Computed values

| Compound | Space group | Theory | Result |
|---|---|---|---|
| CaGeN2 | I-42d | r²SCANh | calculated lowest direct bandgap 4.09 eV; calculated Eg (with SOC) 4.09 eV; density 4.47 g/cm3; energy relative to competing phases 9 meV/atom |
| MgNi2Sb | Fm-3m | G₀W₀@r²SCAN | G0W0 electron lifetime at 2 eV 12.9 fs; λ_IMFP of electrons at an energy of 2 eV (G0W0) 9.1 nm; λ_IMFP of electrons at an energy of 5 eV (G0W0) 3.3 nm; τh at 2 eV (G₀W₀) 3.2 fs; G0W0 hole inelastic mean free path at 2 eV 0.44 nm |
| Zn2InPN4 | Pmn21 | the Bethe-Salpeter equation for an X-ray absorption spectrum (on r²SCAN's bands) | X-ray absorption cross section at the first maximum of the nitrogen K edge from the Bethe–Salpeter equation 2.26 Mb |
| AgSbSe | Pnma | r²SCAN+rVV10 | magnetic moment per atom 0.0 Bohr magnetons per atom |